Relaxed structures from a DFT study of HNMe2 adsorbed on β-Si3N4(10-10) with 4.5 NH2 and 4.5 NH per nm²

They can include metastable forms and reference structures, such as a clean host or a free molecule. Learned potentials proposed many of the starting structures, and made any amorphous part.

A slab (C2H37N55Si36), relaxed in r2SCAN+rVV10 with the first 48 atoms held:
130
Lattice="11.5584 0 0 -1.5723 11.451 0 0 0 30" pbc="T T F"
H 10.957 0.417 5
H 8.768 2.325 5
H 6.58 4.234 5
H 4.391 6.143 5
H 2.203 8.051 5
H 0.014 9.96 5
H 4.838 0.961 6.159
H 2.649 2.869 6.159
H 0.461 4.778 6.159
H 9.831 6.686 6.159
H 7.642 8.595 6.159
H 5.454 10.504 6.159
Si 10.872 0.317 6.477
Si 8.683 2.225 6.477
Si 6.495 4.134 6.477
Si 4.306 6.042 6.477
Si 2.118 7.951 6.477
Si -0.071 9.859 6.477
N 5.232 0.477 6.955
N 9.247 0.663 6.975
N 3.044 2.386 6.955
N 7.058 2.571 6.975
N 0.855 4.294 6.955
N 4.87 4.48 6.975
N 10.225 6.203 6.955
N 2.681 6.388 6.975
N 8.037 8.111 6.955
N 0.493 8.297 6.975
N 5.848 10.02 6.955
N 9.863 10.205 6.975
N 0.355 1.511 7.179
N 9.725 3.42 7.179
N 7.536 5.328 7.179
N 5.348 7.237 7.179
N 3.159 9.145 7.179
N 0.971 11.054 7.179
Si 1.998 1.187 7.629
Si -0.191 3.095 7.629
Si 9.18 5.003 7.629
Si 6.991 6.912 7.629
Si 4.803 8.82 7.629
Si 2.614 10.729 7.629
Si 6.138 1.516 7.997
Si 3.95 3.425 7.997
Si 1.761 5.333 7.997
Si -0.427 7.242 7.997
Si 8.943 9.15 7.997
Si 6.754 11.059 7.997
N 7.251 0.599 8.949
N 5.065 2.511 8.946
N 2.875 4.418 8.945
N 0.686 6.326 8.945
N 10.056 8.233 8.944
N 7.871 10.14 8.942
N 2.124 1.271 9.36
N -0.064 3.179 9.359
N 9.305 5.088 9.358
N 7.122 7.008 9.358
N 4.906 8.889 9.352
N 2.737 10.813 9.359
Si 3.243 0.351 10.311
Si 1.055 2.261 10.311
Si 10.425 4.172 10.309
Si 8.239 6.084 10.311
Si 6.044 7.987 10.306
Si 3.855 9.888 10.308
Si 7.37 0.72 10.676
Si 5.184 2.64 10.673
Si 2.997 4.55 10.671
Si 0.807 6.457 10.672
Si 10.182 8.365 10.669
Si 7.987 10.267 10.666
N 4.633 4.218 11.146
N 2.441 6.124 11.146
N 0.259 8.036 11.143
N 9.629 9.945 11.133
N 9.006 0.391 11.161
N 6.817 2.3 11.155
N 4.141 1.429 11.31
N 1.961 3.332 11.309
N -0.222 5.235 11.307
N 9.159 7.144 11.288
N 6.943 9.067 11.272
N 4.75 10.966 11.308
N 0.161 1.221 11.377
N 9.529 3.127 11.37
N 7.343 5.041 11.371
N 5.151 6.953 11.377
N 2.965 8.856 11.381
N 0.78 10.766 11.382
Si 10.09 1.555 11.843
Si 7.899 3.465 11.838
Si 5.713 5.378 11.847
Si 3.521 7.279 11.848
Si -0.854 11.092 11.838
Si 1.336 9.187 11.851
H 4.528 0.964 12.121
H 2.357 2.864 12.115
H 0.162 4.775 12.122
H 9.412 6.781 12.196
H 6.677 9.148 12.248
H 5.053 10.57 12.193
N 10.012 1.316 13.566
N 7.85 3.221 13.558
N 5.661 5.119 13.559
N 3.472 7.024 13.561
N 1.28 8.93 13.562
N -0.923 10.829 13.551
H 7.102 10.905 13.771
H 9.149 1.723 13.93
H 6.928 3.451 13.923
H 4.749 5.367 13.936
H 2.562 7.266 13.943
H 0.37 9.173 13.944
H 9.72 11.032 13.939
H 10.789 1.732 14.067
H 8.519 3.803 14.053
H 6.358 5.653 14.066
H 4.173 7.559 14.063
H 1.984 9.448 14.075
N 6.408 10.226 14.085
H -0.236 11.352 14.081
H 7.864 8.726 14.204
H 6.582 0.313 14.324
C 7.094 9.181 14.832
C 5.421 10.928 14.893
H 6.379 8.402 15.113
H 4.604 10.246 15.146
H 7.568 9.547 15.756
H 5.832 11.323 15.835

A slab (C2H37N55Si36), relaxed in r2SCAN+rVV10 with the first 48 atoms held:
130
Lattice="11.5584 0 0 -1.5723 11.451 0 0 0 30" pbc="T T F"
H 10.957 0.417 5
H 8.768 2.325 5
H 6.58 4.234 5
H 4.391 6.143 5
H 2.203 8.051 5
H 0.014 9.96 5
H 4.838 0.961 6.159
H 2.649 2.869 6.159
H 0.461 4.778 6.159
H 9.831 6.686 6.159
H 7.642 8.595 6.159
H 5.454 10.504 6.159
Si 10.872 0.317 6.477
Si 8.683 2.225 6.477
Si 6.495 4.134 6.477
Si 4.306 6.042 6.477
Si 2.118 7.951 6.477
Si -0.071 9.859 6.477
N 5.232 0.477 6.955
N 9.247 0.663 6.975
N 3.044 2.386 6.955
N 7.058 2.571 6.975
N 0.855 4.294 6.955
N 4.87 4.48 6.975
N 10.225 6.203 6.955
N 2.681 6.388 6.975
N 8.037 8.111 6.955
N 0.493 8.297 6.975
N 5.848 10.02 6.955
N 9.863 10.205 6.975
N 0.355 1.511 7.179
N 9.725 3.42 7.179
N 7.536 5.328 7.179
N 5.348 7.237 7.179
N 3.159 9.145 7.179
N 0.971 11.054 7.179
Si 1.998 1.187 7.629
Si -0.191 3.095 7.629
Si 9.18 5.003 7.629
Si 6.991 6.912 7.629
Si 4.803 8.82 7.629
Si 2.614 10.729 7.629
Si 6.138 1.516 7.997
Si 3.95 3.425 7.997
Si 1.761 5.333 7.997
Si -0.427 7.242 7.997
Si 8.943 9.15 7.997
Si 6.754 11.059 7.997
N 7.255 0.599 8.942
N 5.063 2.507 8.95
N 2.876 4.419 8.946
N 0.686 6.327 8.945
N 10.056 8.235 8.945
N 7.868 10.142 8.944
N 2.122 1.27 9.359
N -0.064 3.179 9.36
N 9.307 5.087 9.359
N 7.117 6.996 9.358
N 4.934 8.916 9.358
N 2.717 10.797 9.352
Si 3.239 0.345 10.308
Si 1.055 2.259 10.311
Si 10.426 4.169 10.311
Si 8.237 6.08 10.309
Si 6.051 7.993 10.311
Si 3.856 9.895 10.306
Si 7.371 0.724 10.666
Si 5.182 2.628 10.677
Si 2.996 4.549 10.672
Si 0.809 6.458 10.671
Si 10.177 8.365 10.672
Si 7.993 10.273 10.669
N 9.012 0.402 11.134
N 2.444 6.127 11.146
N 0.253 8.032 11.147
N 9.628 9.944 11.144
N 6.818 2.299 11.16
N 4.629 4.208 11.154
N 4.133 1.423 11.309
N 1.952 3.338 11.31
N -0.227 5.24 11.309
N 9.148 7.143 11.307
N 6.972 9.052 11.29
N 4.754 10.975 11.27
N 0.164 1.223 11.382
N 9.532 3.129 11.377
N 7.341 5.035 11.37
N 5.155 6.949 11.371
N 2.963 8.861 11.377
N 0.777 10.764 11.381
Si 10.089 1.55 11.839
Si 7.902 3.463 11.842
Si 5.711 5.373 11.838
Si 3.525 7.286 11.847
Si 1.333 9.187 11.848
Si -0.852 11.095 11.851
H 2.339 2.874 12.122
H 0.168 4.772 12.115
H 9.535 6.681 12.12
H 4.436 1.027 12.193
H 7.24 8.675 12.188
H 4.499 11.052 12.251
N 10.023 1.289 13.552
N 7.824 3.221 13.565
N 5.662 5.127 13.558
N 3.474 7.025 13.559
N 1.286 8.932 13.561
N -0.908 10.837 13.562
H 6.56 1.32 13.787
H 9.111 1.499 13.943
H 6.958 3.621 13.928
H 4.74 5.354 13.924
H 2.563 7.273 13.937
H 0.377 9.176 13.945
H 9.741 11.079 13.944
N 5.893 0.615 14.098
H 10.717 1.809 14.078
H 8.596 3.645 14.067
H 6.331 5.707 14.055
H 4.173 7.556 14.066
H 1.99 9.463 14.062
H 5.811 10.596 14.123
H -0.203 11.354 14.075
H 4.469 2.112 14.428
C 5.051 11.012 14.789
C 4.915 1.266 14.957
H 4.362 10.208 15.064
H 4.119 0.56 15.211
H 5.546 11.357 15.711
H 5.344 1.64 15.9

A slab (C2H37N55Si36), relaxed in r2SCAN+rVV10 with the first 48 atoms held:
130
Lattice="11.5584 0 0 -1.5723 11.451 0 0 0 30" pbc="T T F"
H 10.957 0.417 5
H 8.768 2.325 5
H 6.58 4.234 5
H 4.391 6.143 5
H 2.203 8.051 5
H 0.014 9.96 5
H 4.838 0.961 6.159
H 2.649 2.869 6.159
H 0.461 4.778 6.159
H 9.831 6.686 6.159
H 7.642 8.595 6.159
H 5.454 10.504 6.159
Si 10.872 0.317 6.477
Si 8.683 2.225 6.477
Si 6.495 4.134 6.477
Si 4.306 6.042 6.477
Si 2.118 7.951 6.477
Si -0.071 9.859 6.477
N 5.232 0.477 6.955
N 9.247 0.663 6.975
N 3.044 2.386 6.955
N 7.058 2.571 6.975
N 0.855 4.294 6.955
N 4.87 4.48 6.975
N 10.225 6.203 6.955
N 2.681 6.388 6.975
N 8.037 8.111 6.955
N 0.493 8.297 6.975
N 5.848 10.02 6.955
N 9.863 10.205 6.975
N 0.355 1.511 7.179
N 9.725 3.42 7.179
N 7.536 5.328 7.179
N 5.348 7.237 7.179
N 3.159 9.145 7.179
N 0.971 11.054 7.179
Si 1.998 1.187 7.629
Si -0.191 3.095 7.629
Si 9.18 5.003 7.629
Si 6.991 6.912 7.629
Si 4.803 8.82 7.629
Si 2.614 10.729 7.629
Si 6.138 1.516 7.997
Si 3.95 3.425 7.997
Si 1.761 5.333 7.997
Si -0.427 7.242 7.997
Si 8.943 9.15 7.997
Si 6.754 11.059 7.997
N 7.25 0.599 8.944
N 5.061 2.507 8.943
N 2.873 4.416 8.943
N 0.69 6.332 8.941
N 10.054 8.232 8.945
N 7.866 10.14 8.945
N 2.126 1.267 9.359
N -0.064 3.174 9.36
N 9.306 5.084 9.361
N 7.115 6.986 9.359
N 4.929 8.899 9.359
N 2.742 10.809 9.359
Si 3.241 0.342 10.31
Si 1.05 2.247 10.309
Si 10.418 4.158 10.31
Si 8.229 6.062 10.313
Si 6.043 7.973 10.311
Si 3.857 9.885 10.31
Si 7.369 0.726 10.671
Si 5.183 2.634 10.669
Si 2.997 4.543 10.668
Si 0.801 6.451 10.668
Si 10.175 8.36 10.67
Si 7.985 10.266 10.672
N 9.002 0.389 11.145
N 6.814 2.301 11.14
N 4.627 4.209 11.141
N 2.435 6.114 11.144
N 0.247 8.023 11.147
N 9.618 9.932 11.151
N 4.138 1.422 11.308
N 1.952 3.327 11.313
N -0.208 5.21 11.318
N 9.146 7.136 11.293
N 6.944 9.051 11.305
N 4.755 10.963 11.307
N 0.157 1.21 11.371
N 9.527 3.119 11.375
N 7.342 5.028 11.384
N 5.15 6.934 11.374
N 2.962 8.842 11.369
N 0.774 10.751 11.368
Si 3.52 7.268 11.847
Si 1.333 9.177 11.845
Si 10.083 1.542 11.851
Si 7.895 3.446 11.867
H 0.367 4.634 11.931
Si 5.71 5.358 11.854
Si -0.855 11.087 11.851
H 4.523 0.965 12.125
H 2.374 2.844 12.097
H 5.128 10.513 12.133
H 9.431 6.757 12.186
H 7.291 8.619 12.151
H 10.312 4.871 13.315
N 10.024 1.268 13.557
N 7.853 3.175 13.563
N 5.648 5.088 13.557
N 3.47 7.013 13.556
N 1.282 8.922 13.556
N -0.901 10.836 13.561
H 9.093 1.469 13.913
H 2.568 7.271 13.947
H 0.376 9.179 13.94
H 9.753 11.107 13.942
H 6.952 3.383 13.976
H 4.748 5.34 13.954
H 10.664 1.855 14.083
H 8.597 3.631 14.092
H 6.38 5.54 14.091
H 4.19 7.508 14.069
H 1.994 9.431 14.067
H -0.187 11.347 14.066
H 0.568 3.729 14.221
N 10.379 4.883 14.331
H 0.884 5.471 14.3
H 10.532 7.022 14.406
H 8.885 6.344 14.479
C 0.224 4.668 14.662
C 9.922 6.188 14.79
H 0.34 4.596 15.746
H 9.954 6.227 15.881

A slab (C2H37N55Si36), relaxed in r2SCAN+rVV10 with the first 48 atoms held:
130
Lattice="11.5584 0 0 -1.5723 11.451 0 0 0 30" pbc="T T F"
H 10.957 0.417 5
H 8.768 2.325 5
H 6.58 4.234 5
H 4.391 6.143 5
H 2.203 8.051 5
H 0.014 9.96 5
H 4.838 0.961 6.159
H 2.649 2.869 6.159
H 0.461 4.778 6.159
H 9.831 6.686 6.159
H 7.642 8.595 6.159
H 5.454 10.504 6.159
Si 10.872 0.317 6.477
Si 8.683 2.225 6.477
Si 6.495 4.134 6.477
Si 4.306 6.042 6.477
Si 2.118 7.951 6.477
Si -0.071 9.859 6.477
N 5.232 0.477 6.955
N 9.247 0.663 6.975
N 3.044 2.386 6.955
N 7.058 2.571 6.975
N 0.855 4.294 6.955
N 4.87 4.48 6.975
N 10.225 6.203 6.955
N 2.681 6.388 6.975
N 8.037 8.111 6.955
N 0.493 8.297 6.975
N 5.848 10.02 6.955
N 9.863 10.205 6.975
N 0.355 1.511 7.179
N 9.725 3.42 7.179
N 7.536 5.328 7.179
N 5.348 7.237 7.179
N 3.159 9.145 7.179
N 0.971 11.054 7.179
Si 1.998 1.187 7.629
Si -0.191 3.095 7.629
Si 9.18 5.003 7.629
Si 6.991 6.912 7.629
Si 4.803 8.82 7.629
Si 2.614 10.729 7.629
Si 6.138 1.516 7.997
Si 3.95 3.425 7.997
Si 1.761 5.333 7.997
Si -0.427 7.242 7.997
Si 8.943 9.15 7.997
Si 6.754 11.059 7.997
N 7.25 0.598 8.949
N 5.063 2.509 8.948
N 2.873 4.416 8.945
N 0.684 6.325 8.945
N 10.055 8.233 8.945
N 7.87 10.148 8.941
N 2.123 1.266 9.359
N -0.063 3.175 9.358
N 9.309 5.085 9.358
N 7.118 6.993 9.356
N 4.931 8.905 9.356
N 2.735 10.806 9.355
Si 3.237 0.339 10.308
Si 1.05 2.249 10.309
Si 10.421 4.158 10.308
Si 8.231 6.068 10.306
Si 6.043 7.979 10.307
Si 3.855 9.885 10.31
Si 7.357 0.709 10.679
Si 5.176 2.627 10.677
Si 2.989 4.538 10.673
Si 0.802 6.447 10.673
Si 10.171 8.353 10.673
Si 7.983 10.261 10.667
N 2.433 6.111 11.15
N 9.615 9.928 11.148
N 8.995 0.38 11.158
N 6.807 2.287 11.166
N 4.62 4.201 11.153
N 0.243 8.019 11.151
N 4.131 1.416 11.312
N 1.948 3.323 11.311
N -0.238 5.23 11.312
N 9.135 7.135 11.315
N 6.966 9.035 11.301
N 4.749 10.951 11.302
N 0.153 1.204 11.367
N 9.523 3.111 11.359
N 7.332 5.021 11.354
N 5.146 6.932 11.359
N 2.954 8.838 11.358
N 0.769 10.748 11.367
Si 10.082 1.54 11.84
Si 7.895 3.453 11.837
Si 5.706 5.361 11.839
Si 3.519 7.27 11.841
Si 1.331 9.174 11.844
Si -0.859 11.081 11.842
H 4.519 0.95 12.123
H 2.348 2.854 12.115
H 0.168 4.757 12.11
H 9.559 6.647 12.095
H 7.4 8.536 12.067
H 4.983 10.582 12.227
H 6.637 10.681 13.535
N 10.02 1.293 13.557
N 7.866 3.235 13.556
N 5.668 5.119 13.553
N 3.477 7.016 13.551
N 1.292 8.926 13.555
N -0.914 10.826 13.553
H 9.136 1.627 13.937
H 6.962 3.5 13.941
H 4.763 5.384 13.935
H 2.56 7.235 13.932
H 9.732 11.046 13.941
H 8.577 3.773 14.039
H 4.159 7.58 14.047
H 0.392 9.181 13.952
H 10.768 1.757 14.061
H 6.377 5.647 14.051
H 2.019 9.424 14.057
N 5.845 10.364 14.089
H -0.216 11.346 14.073
H 6.569 8.405 14.212
H 6.732 0.878 14.295
C 6.953 0.012 14.921
C 6.255 9.214 14.875
H 4.464 11.163 15.437
H 5.407 8.859 15.469
H 7.076 9.43 15.577
H 7.683 0.324 15.685
